Computed values

| crystal | symmetry | theory | formation energy [eV/atom] |
|---|---|---|---|
| Ruddlesden-Popper Ba$_{2}$RuO$_{4}$ | - | DFT (PBE) | -2.02 |
| TiTaN$_{2}$ | P4/mmm, no. 123 | SevenNet-l3i5 (machine-learned potential) | -1.37 |
| Ag$_{4}$In | Ccce, no. 68 | MACE-MPA-0 (machine-learned potential) | 0.07 |
| SnMgO2 | P4mm | PBE+D3(BJ) | -1.81 |